| Formula | Symmetry | System | Method | Remark | Result |
|---|---|---|---|---|---|
| 8-formula-unit anatase TiO<sub>2</sub> cell containing 1 substitutional Be_Ti and 2 interstitial H_i | - | lowest arrangement found, stress-free, space group P1, the ideal anatase cell's axes a ≤ b | LDA | not checked against measurements | a 3.615 angstrom; b lattice parameter 3.776 angstrom; c 9.588 angstrom; cell volume per formula unit 32.70 Å³; largest absolute difference between a cell angle and 90° 1.9 degrees |
| gas-phase reaction TaCl4(NHiPr) → TaHCl4 + HN=CMe2 | - | - | transition-state theory on ωB97M-V//PBE0-D3(BJ) | not checked against measurements; the saddle lies below the separated products | lg(k∞/s⁻¹) at T = 200 °C -4.0; lg(k∞/s⁻¹) at T = 300 °C -1.0; lg(k∞/s⁻¹) at T = 400 °C 1.1 |
| HF adsorption complex on an isolated two-dimensional WS<sub>2</sub> single layer | - | coverage 0.72 per nm², intact | r2SCAN+rVV10 | - | shortest H-bond distance r(H···S), adsorbate F-H donor 2.33 angstrom; largest adsorption-induced change in F-H bond length 0.008 angstrom |
| bare TiN(100) versus amorphous Si3N4 with 4.3 NH2 and 4.3 NH per nm² | - | initial uptake of bis(ethylcyclopentadienyl)ruthenium after the inhibitor 3-hexyne (100 Pa; a layer with a one-molecule gap in each cell wherever it stays), precursor at 10 Pa | transition-state theory on rev-vdW-DF2//r2SCAN+rVV10 (no better than guessing on published processes) | this method missed its lab check on sticking probabilities; first steps on ideal surfaces, not a film's selectivity; one patch of a glass that a learned potential made; the slab has a lower form; this approach missed its lab check on selectivity; uptake on Si3N4 is rough; uptake on TiN(100) is rough | lg of the uptake rate on TiN(100) relative to that on Si<sub>3</sub>N<sub>4</sub>, at 350 °C 5.8 |
| Pca2_1 ZrO<sub>2</sub> (111) slab in vacuum (5 cation layers) | - | polar axis c, with 1 × (O replaced by N on the positive face and H⁺ added on the negative face) per 46 Å² cell | r2SCAN+rVV10 | not checked against measurements | average metal–oxygen bond distance for O bonded to 2 cations at the negatively poled surface 2.01 angstrom; mean atoms-in-molecules (AIM) charge per O atom bonded to 2 cations at the negative (P−) polar face -1.28 e; average metal–oxygen bond distance for O bonded to 3 cations at the negatively poled surface 2.16 angstrom; mean atoms-in-molecules (AIM) charge per O atom bonded to 3 cations at the negative (P−) polar face -1.34 e; average metal–oxygen bond distance for O bonded to 4 cations at the negatively poled surface 2.19 angstrom; mean atoms-in-molecules (AIM) charge per O atom bonded to 4 cations at the negative (P−) polar face -1.34 e |
| wurtzite GaN co-doped with Sr (25% of cation sites) and Ge (25% of cation sites) | - | stress-free, one quasi-random Ga24Sr12Ge12N48 cell | r2SCAN+rVV10 | - | V per cation 26.57 Å³; c/a 1.580; internal parameter u averaged over the cell 0.3833 |
| sapphire (Al<sub>2</sub>O<sub>3</sub>) | - | nickel interstitial (Ni<sub>i</sub>) | r2SCAN | - | closest nickel–oxygen distance, charge state +4 1.85 angstrom; closest nickel–oxygen distance, charge state +3 1.85 angstrom; closest nickel–oxygen distance, charge state +1 2.00 angstrom; closest nickel–oxygen distance, charge state -2 1.97 angstrom |
| Si | - | carbon–tellurium defect pair (CSi–TeSi), charge 0, atom: Te with 3 Si at 2.58 Å and 1 C at 3.06 Å, part of the defect | r2SCAN ΔSCF | such values missed their lab check, which had only other elements; one k-point can split like atoms by about 0.3 eV | Te 3d XPS chemical shift vs. Te on the Si site (q = +2) -1.35 eV; Te 3d BE shift due to initial-state effects, relative to the Te-on-Si defect at q = +2 -1.44 eV; Te 3d XPS shift due to final-state effects (referenced to tellurium substituting for silicon in the +2 charge state) 0.09 eV |
| gas-phase dissociative ionization e⁻ + NEtMe → NEt + CH3⁺ + 2 e⁻ | - | parent molecule: ethylmethylaminyl radical | CCSD(T)//ωB97X-D3(BJ) | not checked against measurements | 0 K thermochemical limit for the reaction 12.90 eV |
| extra Al atom in porous organosilicate glass (SiCOH) with two methyl groups to three Si | - | charge 0, mean over cells' lowest sites | PBEsol on r2SCAN geometries | not checked against measurements; the glass is a bond-switching model | E<sub>sol</sub> (ref. bulk Al) 2.31 eV; dissolution energy with respect to a free Al atom -1.50 eV |
| zinc-blende GeSi | F-43m | H on Ge's site | DD-RSH-CAM | - | closest hydrogen–silicon distance, charge state -2 1.49 angstrom; displacement of H from the lattice site in charge state -2 1.15 angstrom |
| NH<sub>2</sub>/NH-terminated β-Si<sub>3</sub>N<sub>4</sub>(0001) (6.0 NH<sub>2</sub> nm⁻², 6.0 NH nm⁻²) | - | band of the bend of NH bonded to two Si (one mode per cell) at the reacting site before the step N-MoF5* + N2H4 → N-MoF4(NHNH2)* + HF (earlier: MoF6 binds at N-H and loses F as HF; one surface proton had also moved), 1.5 nm² cell | PBEsol | not checked against measurements; rough, from few k-points | integrated IR absorption intensity per cell, summed over both in-plane polarisations 210 km/mol |